Simulation summary

| Compound | Case | Method | Remark | Result |
|---|---|---|---|---|
| substitutional Ru on Al sites at the RuAl(110)/3C-SiC(111) interface (Si-terminated SiC) | antisite coverage of 1 per 1.64 nm², lattice matching 13:20 (surface cells), θ = 16.1°, ε(SiC) = 0.8%, -1.3% | r2SCAN | this method missed its lab check; an idealized interface, with no sites tried inside the SiC; the host has moments that may be an artifact; includes a transfer of charge that parted faces wouldn't have | Rice–Wang ΔW_sep per antisite atom, antisite on the SiC fracture surface (negative = embrittling) 1.82 eV; change in work of separation normalized by interface area, antisite atom on the SiC fracture surface 0.18 J/m2 |
| Ru-site Al at the commensurate RuAl(110)/TiN(111) heterointerface, N-terminated on the TiN side | antisite coverage of 1 per 1.64 nm², lattice matching 13:21 (surface cells), θ = 11.3°, ε(TiN) = 1.7%, -1.2% | RPBE | the same calculation in r2SCAN missed its lab check; an idealized interface, with no sites tried inside the TiN | Rice–Wang ΔW_sep per antisite atom, antisite on the TiN fracture surface (negative = embrittling) -0.07 eV |